Computed values

Task: estimate the r2SCAN meta-GGA result for the neutral V_Te defect (site 3 of 5) in a sheet of ordered BiSbSe₀.₅Te₂.₅ (20-atom simulation cell) (remark: doubtful).
Answer: total magnetic moment per cell 0.221 Bohr magnetons and largest local magnetic moment (spin contribution) 0.040 Bohr magnetons

Task: estimate the r2SCAN meta-GGA result for the Sn_Sb defect (site 1 of 3) in ordered InAs₀.₅Sb₀.₅ (P3m1, No. 156) (1 of 9 replaced) (remark: doubtful).
Answer: total magnetic moment per cell 0.337 Bohr magnetons and largest local magnetic moment (spin contribution) 0.032 Bohr magnetons

Task: estimate the DFT (PBE) result for a neutral Ge vacancy in antifluorite Mg2Ge (Fm-3m) (24-atom cell) (remark: doubtful: the moment doesn't fit the electron count, so bands are partly filled on this k-mesh).
Answer: total magnetic moment per cell 0.724 Bohr magnetons and largest local magnetic moment (spin contribution) 0.012 Bohr magnetons

Q: What does DFT (PBE) give for the neutral Ti_Sr defect in Sr₂TiMnO₆ (Fm3̄m, No. 225) (40-atom simulation cell) (remark: not the ground state; doubtful: the moment doesn't fit the electron count, so bands are partly filled on this k-mesh)?
A: The total magnetic moment per cell is 12.77 Bohr magnetons and the largest local magnetic moment (spin contribution) is 2.899 Bohr magnetons.

Q: What does WC give for the neutral Liᵢ defect in ordered KBr₀.₅Cl₀.₅ (P4/mmm, No. 123) (32-atom simulation cell) (remark: doubtful: the moment doesn't fit the electron count, so bands are partly filled on this k-mesh)?
A: The total magnetic moment per cell is 0.750 Bohr magnetons and the largest local magnetic moment (spin contribution) is 0.040 Bohr magnetons.

Task: estimate the DFT (PBE) result for the Cl_O defect (site 3 of 3) in tantalum(V) oxide (Cmmm, No. 65) (+1.5% biaxial strain in the (001) plane, 1/20 doping) (remark: doubtful).
Answer: total magnetic moment per cell 0.441 Bohr magnetons and largest local magnetic moment (spin contribution) 0.037 Bohr magnetons

Task: estimate the r2SCAN meta-GGA result for the Au_Zn defect in ordered Mg₀.₅Zn₀.₅O (R3̄m, No. 166) (-1.5% biaxial strain in the (0001) plane (cubic {111}), 6.25% Au substitution).
Answer: total magnetic moment per cell 1 Bohr magnetons and largest local magnetic moment (spin contribution) 0.487 Bohr magnetons

Q: What does PBE+D3(BJ) give for the B_C defect in silicon carbide (I4̄m2, No. 119) (doped with 12.5% boron and biaxially strained by +0.5% in the (001) plane) (remark: doubtful)?
A: The total magnetic moment per cell is 0.089 Bohr magnetons and the largest local magnetic moment (spin contribution) is 0.020 Bohr magnetons.

Q: What does DFT (PBE) give for a neutral Al vacancy (next to 1 As and 3 P) in Ga3Al3P5As (P1) (24-atom cell) (remark: doubtful)?
A: The total magnetic moment per cell is 0.128 Bohr magnetons and the largest local magnetic moment (spin contribution) is 0.032 Bohr magnetons.

Q: What does PBE+rVV10L give for the Sn_Ga defect (site 1 of 6) in ordered In₀.₂₅Ga₀.₇₅Te₀.₃₇₅Se₀.₆₂₅ (P3m1, No. 156) (5.56% Sn substitution) (remark: doubtful)?
A: The total magnetic moment per cell is 0.334 Bohr magnetons and the largest local magnetic moment (spin contribution) is 0.046 Bohr magnetons.

Task: estimate the r2SCAN meta-GGA result for Ge substituting for Si (next to 6 Co and 3 Pd) in CoPdSi (P-62m) (1 in 9) (remark: doubtful).
Answer: total magnetic moment per cell 10.16 Bohr magnetons

Q: What does PBE+D3 give for the neutral Te_Cd defect in MgCd₂STe₂ (I4̄m2, No. 119) (30-atom simulation cell)?
A: The total magnetic moment per cell is 1.987 Bohr magnetons and the largest local magnetic moment (spin contribution) is 0.476 Bohr magnetons.

Task: estimate the SCAN result for B substituting for Ge (site 2 of 2) in SnGe2SiO8 (Imm2) (16.7% B) (remark: doubtful).
Answer: total magnetic moment per cell 1 Bohr magnetons

Task: estimate the DFT (PBE) result for the neutral V_Zr defect in zirconium(IV) nitride (I4̄3d, No. 220) (28-atom simulation cell).
Answer: total magnetic moment per cell 4 Bohr magnetons and largest local magnetic moment (spin contribution) 0.388 Bohr magnetons

Task: estimate the DFT (PBE) result for the Mg_Al defect (site 2 of 4) in kyanite (Al₂SiO₅) (P1̄, No. 2) (1 of 8 replaced) (remark: doubtful).
Answer: total magnetic moment per cell 0.485 Bohr magnetons and largest local magnetic moment (spin contribution) 0.056 Bohr magnetons

Q: What does LAK give for N substituting for O in LiBiO3 (R-3c) (16.7% N)?
A: The total magnetic moment per cell is 1 Bohr magnetons and the largest local magnetic moment (spin contribution) is 0.752 Bohr magnetons.